Calculated properties

crystal & symmetry & case & method & energy of formation [eV per atom] \\
\hline
tetragonal Ba$_{2}$V$_{5}$As$_{5}$ & I4/m, No. 87 & - & PBEsol & -0.62 \\
rhombohedral Ag$_{3}$SbO$_{3}$ & R3c, No. 161 & - & r2SCAN+rVV10 & -0.65 \\
trigonal Sc$_{2}$Mg$_{2}$N & P$\bar{3}$m1, No. 164 & - & r²SCAN & -0.86 \\
triclinic LaCuSiTeS$_{3}$ & P$\bar{1}$, No. 2 & without spin polarization & r2SCAN+rVV10 & -1.05 \\